Calculated properties

According to LAK with a full core hole on r2SCAN geometries, an O atom (neighbours Zn at 1.93 Å (which has 3 O), Zn at 1.99 Å (4 O), Zn at 2.03 Å (4 O), Zn at 2.04 Å (4 O)) in amorphous multicomponent oxide with In, Ga and Zn cations in a mole ratio of 2:1:3 (non-defective cell, melt-quench realization 7, spectrum broadened by 1 eV, photon energies calibrated using the experimental ZnO peak) (remark: such values missed their lab check; a learned potential made the glass) has an O K-edge absorption onset at a cross section of 0.25 Mb of 532.06 eV, a centre of gravity of the oxygen K-edge X-ray absorption spectrum over 528–548 eV of 538.15 eV, a photon energy of the 1st of 3 absorption maxima at the oxygen K edge of 534.9 eV, an O K-edge absorption peak energy (2nd of 3 peaks) of 537.2 eV and an O K-edge absorption peak energy (3rd of 3 peaks) of 541.7 eV.

According to rev-vdW-DF2, the reaction SiI3OCH(CH2N(CH3)2)(CH3)* → SiI2OCH(CH2N(CH3)2)(CH3)* + I* on Ni/Si-terminated NiSi(010) (axes b < a < c) (remark: this method missed its lab check; it probably has a faster way to split) has a transition-state energy referenced to the vapor-phase reactant of -1.62 eV.

At the PBE0-D3(BJ) on r2SCAN+rVV10 geometries level, the reaction Si-C + CH3OH → Si-OCH3 + H-C of one molecule with one Si-C bond in amorphous organosilica (SiCOH) with a quarter of its siloxane linkages replaced by Si-CH2-Si (represented by Si32C16O48H32) (at one 1.86 Å Si–C linkage selected for a low-energy saddle point, target Si bonded to 3 O and 1 C, leaving C to 2 H and 2 Si, with Si–C–X angles of 110°, 110° and 112°) (remark: not checked against measurements; the glass is a bond-switching model) shows a reactant complex energy with respect to the isolated molecule and the empty glass of -0.47 eV.

According to RPBE on r2SCAN geometries, zinc diffusing by the vacancy mechanism in niobium subnitride (P-31m, no. 162) (replacing niobium, with a niobium-site vacancy as its partner) (remark: the same calculation in r2SCAN missed its lab check) has a diffusion activation energy at constant vacancy concentration of 2.78 eV.